Q: What does r2SCAN meta-GGA give for the manganese molybdenum oxide MnMo2O7 (C2/c)?
A: The altermagnetic (AM) stabilisation energy ΔE = min(E_non-AM) − min(EAM) is -9.7 meV per magnetic atom.

Task: estimate the r2SCAN meta-GGA result for CaBa3GeN4 (P21/c).
Answer: magnetic moment per atom 0.00 μ_B/atom

Task: estimate the r2SCAN meta-GGA result for intermetallic Fe5Co2Al7 (C2/m).
Answer: shear modulus 100 GPa and Young's modulus 245 GPa

Task: estimate the r2SCAN meta-GGA result for the barium yttrium titanium oxide BaY2TiO6 (C2/m).
Answer: calculated density 5.61 g/cm3, energy relative to the most stable decomposition products 80 meV per atom and crystal binding energy relative to isolated atoms 6.76 eV/atom

Q: What does r2SCAN meta-GGA give for Ga2SiO3 (P1)?
A: The magnetic moment per atom is 0.00 μ_B/atom.

Q: What does r²SCAN+rVV10 give for the ruthenium niobium oxide RuNb2O7 (P21/c)?
A: The volume is 11.4 Å³/atom.

Q: What does r2SCAN meta-GGA give for the strontium tantalum copper arsenide SrTaCu2As3 (Pnna)?
A: The volume is 21.4 Å³/atom.

Q: What does r2SCAN meta-GGA give for intermetallic Hf2W7Bi (P4/mmm)?
A: The magnetic moment per atom is 0.00 μ_B/atom.

Experimentally, GaSe (phase not stated) has a formation enthalpy of -38 kcal/mol (298 K).
Q: What does vdW-DF-cx give for the gallium selenide GaSe (Pnnm)?
A: The formation energy per atom is -0.47 eV/atom.

Q: What does r2SCAN meta-GGA give for the (-1 1 1) surface of ordered Na0.5Li0.5LuN4O12 (P1)?
A: The γ_surf is 0.21 J/m^2.

Q: What does r2SCAN meta-GGA give for the zinc nitride Zn2N (R-3m)?
A: The volume is 12.6 Å³/atom.

Q: What does r²SCAN+rVV10 give for the tantalum nickel selenide Ta5Ni4Se2 (I4/mmm)?
A: The volume is 15.9 Å³/atom.

Q: What does r²SCAN+U give for Sr2TiTaO6 (P21/c)?
A: The largest atomic magnetic moment is 0.64 Bohr magnetons, the magnetisation μ0M is 0.00 T and the energy of the lowest non-ferromagnetic order relative to the ferromagnetic state is -5 meV per magnetic atom.

Task: estimate the r²SCAN+rVV10 result for the iridium tungsten oxide Ir2WO7 (Pmmm).
Answer: computed bandgap energy 0.00 eV

Q: What does r2SCAN meta-GGA give for the (110) surface of K4Al3Si3O12 (P-43n)?
A: The γ_surf is 0.70 J/m^2.

Q: What does r²SCAN+rVV10 give for the barium bismuth arsenide Ba3BiAs (Pnma)?
A: The calculated density is 5.17 g/cm3, the energy relative to the most stable decomposition products is 25 meV per atom and the crystal binding energy relative to isolated atoms is 3.71 eV/atom.

Task: estimate the DD-r²SCANH with spin-orbit coupling result for BiBaS2F (Pmn21).
Answer: computed bandgap energy 1.34 eV

Q: What does r²SCAN+U give for the strontium manganese tungsten oxide SrMnWO6 (P21/m)?
A: The volume is 14.7 Å³/atom.

Q: What does r2SCAN meta-GGA give for the iron cobalt beryllium silicide Fe3CoBe16Si4 (P-43m)?
A: The calculated density is 4.06 g/cm3, the energy relative to the most stable decomposition products is 10 meV per atom, the crystal binding energy relative to isolated atoms is 4.25 eV/atom and the DOS at the Fermi level is 0.19 per eV per atom.

Task: estimate the HSE06 hybrid DFT result for SrN2 (I4/mmm).
Answer: computed bandgap energy 0.94 eV

Task: estimate the r2SCAN meta-GGA result for the molybdenum manganese carbide Mo3MnC (P4/nmm).
Answer: formation energy per atom 0.04 eV/atom

Task: estimate the r²SCAN+U result for the potassium iron oxide K2Fe2O3 (P21/c).
Answer: computed min. direct gap 1.34 eV

Task: estimate the r²SCAN+rVV10 result for the cobalt manganese sulfide CoMn2S3 (C2).
Answer: formation energy per atom -0.88 eV/atom

As measured, NaNbO3 (Pbcm) has a bulk modulus of 157.5 GPa (298 K).
Task: estimate the r2SCAN meta-GGA result for the sodium niobium oxide NaNbO3 (Fd-3m).
Answer: K0 113 GPa

Task: estimate the r2SCAN meta-GGA result for the strontium hafnium cobalt phosphide SrHf2CoP4 (C2/m).
Answer: calculated density 6.68 g/cm3, energy relative to the most stable decomposition products 122 meV per atom, crystal binding energy relative to isolated atoms 5.17 eV/atom and DOS at the Fermi level 0.40 per eV per atom

Task: estimate the r²SCAN+rVV10 result for the bismuth aluminum oxide Bi2AlO5 (Pmc21).
Answer: magnetic moment per atom 0.00 μ_B/atom

Task: estimate the r2SCAN meta-GGA result for the strontium cadmium aluminum fluoride SrCdAlF7 (P4mm).
Answer: computed min. direct gap 4.14 eV

Task: estimate the r2SCAN meta-GGA result for the nickel beryllium boride Ni2Be3B (P63/mmc).
Answer: magnetic moment per atom 0.00 μ_B/atom

Task: estimate the r2SCAN meta-GGA result for the titanium nickel germanide Ti2NiGe2 (Pmn21).
Answer: formation energy per atom -0.63 eV/atom

Task: estimate the r2SCAN meta-GGA result for the zinc titanium nitride ZnTiN2 (Pmc21).
Answer: magnetic moment per atom 0.00 μ_B/atom

Task: estimate the r2SCAN meta-GGA result for Sr5Ru3 (P-3) (remark: the magnetic order is undecided).
Answer: largest atomic magnetic moment 0.11 Bohr magnetons, magnetisation μ0M 0.02 T and modulus of the electron spin polarization P(EF) 11 %

Task: estimate the r²SCAN+rVV10 result for Mo3S7 (P-1).
Answer: formation energy per atom -0.88 eV/atom